Calculated properties

TiNiGa (P63/mmc); r2SCAN meta-GGA; average interband ε₂ between 800 and 2500 nm: 30